DFT results

According to r2SCAN+U, Ni2BaF6 (space group P-31m, No. 162) has a formation energy of -2.9 eV/atom.